Calculated properties

Calculations on BiGaInP (Cm) with DFT-PBEsol yield an average of the 4 shortest interatomic distances from the Bi site of 2.791 Å.